DFT results

NbCr₃C₄ [#12] (treated as non-magnetic) was studied in DFT (PBE), where its unit-cell parameter a equals 9.736 Å, its b equals 2.948 Å, its unit-cell parameter c equals 5.239 Å, its crystal density equals 6.667 g cm⁻³ and its average nearest-neighbor distance ⟨d_NN⟩ equals 1.985 Å. Within DFT (PBE), Zn4S3Te [Cm] is found to have a minimum optical phonon frequency ω_min at the Γ point (imaginary modes negative) of 49.97 1/cm.